Formula; Symmetry; Theory; Result
NaYCu2P2; P-3m1; r2SCAN meta-GGA; formation energy per atom -0.85 eV per atom
Ba₂NiTe₄O₁₀Cl₂; No. 2; r²SCAN+U; "Ba 5p electron count per atom (filled states) 5.9; barium 5p band centre (filled states only, valence band top at zero) -10.54 eV; Ni 3d electron count per atom (filled states) 8.2; nickel 3d band centre (filled states only, valence band top at zero) -2.55 eV; Te 5s electron count per atom (filled states) 1.4; tellurium 5s band centre (filled states only, valence band top at zero) -8.21 eV"
Ca2Rh3Ga; R-3m; r2SCAN meta-GGA; "elastic modulus c11 195 GPa; elastic modulus c12 81.9 GPa; elastic modulus c13 77.9 GPa; elastic modulus c33 203 GPa; elastic modulus c44 37.9 GPa; elastic modulus c14 8.9 GPa"
Hf₄Mn₃Cu; No. 47; r2SCAN meta-GGA; "saturation magnetic polarisation J_s 0.48 T; spin polarization at E_F -46 %"
Ti₃Ni₄P₄; No. 6; HSE06 hybrid DFT; calculated bandgap energy 0.00 eV
AuPaCl6; P-1; r²SCAN+rVV10; valence-band separation E_v1 − E_v2 0.31 eV
Ca₁₂Ag₆In; No. 204; r2SCAN meta-GGA; V_zz(In) 0.00 ×10²¹ V/m²
NiSbAs; No. 31; r2SCAN meta-GGA; "Ni-3d N(E_F) per eV per Ni atom 0.47; Sb-5s N(E_F) per eV per Sb atom 0.066; Sb-5p N(E_F) per eV per Sb atom 0.28; As-4s N(E_F) per eV per As atom 0.061; As-4p N(E_F) per eV per As atom 0.32"